r²SCAN+D3(BJ) run on CaMg5La4 (P4/mmm, No. 123), (101) surface plane, 15.4-Å-thick slab finished: surface energy = 1.00 J/m²
AM05 run on CaAlSiH (P3m1, No. 156), (11-20) surface plane, 10.3-Å-thick slab finished: surface energy = 1.02 J/m²
GGA-PBEsol run on In5AlAs6 (P31m, No. 157), (10-10) surface plane, 12.7-Å-thick slab finished: surface energy = 0.49 J/m²
LDA (VWN) run on GaAl2N3 (I-4m2, No. 119), (100) surface plane, 9.4-Å-thick slab (remark: doubtful: it includes the strain energy of another functional's geometry) finished: surface energy = 2.41 J/m²